## Ca<sub>2</sub>NdO<sub>6</sub>Ta (Pc, #7)
r2SCAN meta-GGA results
ε<sub>elec</sub> from r2SCAN: 4.07

## CuGaMgTe<sub>3</sub> (Cm, #8)
r2SCAN meta-GGA results
ε<sub>elec</sub> from r2SCAN: 8.78

## Zr3N4 (Pnma)
r2SCAN meta-GGA results
ε<sub>elec</sub> from r2SCAN: 9.66

## chalcopyrite copper aluminum sulfide
r2SCAN meta-GGA results
ε<sub>elec</sub> from r2SCAN: 5.91

## Bi<sub>4</sub>LiNb<sub>3</sub>O<sub>14</sub> (C2/c, #15)
r2SCAN meta-GGA results
ε<sub>elec</sub> from r2SCAN: 5.82

## GaLa<sub>3</sub>OS<sub>5</sub> (Pnma, #62)
r2SCAN meta-GGA results
ε<sub>elec</sub> from r2SCAN: 6.41

## AgInSnSe4 (I-4)
r2SCAN meta-GGA results
ε<sub>elec</sub> from r2SCAN: 7.43

## Mg<sub>2</sub>STe (R3m, #160)
r2SCAN meta-GGA results
ε<sub>elec</sub> from r2SCAN: 4.50

## sillimanite (Al<sub>2</sub>O<sub>5</sub>Si) (Pnma, #62)
r2SCAN meta-GGA results
ε<sub>elec</sub> from r2SCAN: 2.74

## NiAs-type magnesium selenide (P6<sub>3</sub>/mmc, #194)
r2SCAN meta-GGA results
ε<sub>elec</sub> from r2SCAN: 5.82
measured: MgSe (rock-salt, Fm-3m): electronic permittivity 5.95

## Al<sub>2</sub>CaN<sub>4</sub>Si (I-42m, #121)
r2SCAN meta-GGA results
ε<sub>elec</sub> from r2SCAN: 4.67

## O<sub>3</sub>SrZn<sub>2</sub> (Immm, #71)
r2SCAN meta-GGA results
ε<sub>elec</sub> from r2SCAN: 4.14

## In2GeTe (I-42d)
r2SCAN meta-GGA results
ε<sub>elec</sub> from r2SCAN: 14.20

## O<sub>7</sub>Ti<sub>2</sub>Tl<sub>2</sub> (C2/m, #12)
r2SCAN meta-GGA results
ε<sub>elec</sub> from r2SCAN: 4.92

## weberite-type O<sub>7</sub>TaY<sub>3</sub> (C222<sub>1</sub>, #20)
r2SCAN meta-GGA results
ε<sub>elec</sub> from r2SCAN: 4.19

## GaSiAs (Imm2)
r2SCAN meta-GGA results
ε<sub>elec</sub> from r2SCAN: 11.87

## Cd<sub>2</sub>SSe (I-42d, #122)
r2SCAN meta-GGA results
ε<sub>elec</sub> from r2SCAN: 5.99

## AlSe<sub>3</sub>Y (Pm, #6)
r2SCAN meta-GGA results
ε<sub>elec</sub> from r2SCAN: 5.50

## GaLi<sub>3</sub>O<sub>5</sub>Si (Pna2<sub>1</sub>, #33)
r2SCAN meta-GGA results
ε<sub>elec</sub> from r2SCAN: 2.76

## CdHg<sub>2</sub>MgSe<sub>4</sub> (I-42m, #121)
r2SCAN meta-GGA results
ε<sub>elec</sub> from r2SCAN: 7.71

## cubic barium fluoride
r2SCAN meta-GGA results
ε<sub>elec</sub> from r2SCAN: 2.27
measured: electronic permittivity 2.09

## N<sub>6</sub>WZr<sub>3</sub> (Cmc2<sub>1</sub>, #36)
r2SCAN meta-GGA results
ε<sub>elec</sub> from r2SCAN: 8.76

## Ba<sub>3</sub>Nb<sub>2</sub>O<sub>9</sub>Sr (P-3m1, #164)
r2SCAN meta-GGA results
ε<sub>elec</sub> from r2SCAN: 4.23

## AlF<sub>5</sub>Tl<sub>2</sub> (P4/mmm, #123)
r2SCAN meta-GGA results
ε<sub>elec</sub> from r2SCAN: 2.68